Computed values

With DD-r2SCAN, we obtain for an interstitial fluorine atom (F_i) in Si (in its lowest form at each charge) an isotropic elastic dipole in charge state -1 with the Fermi level at the VBM (positive for lattice expansion) of 3.5 eV.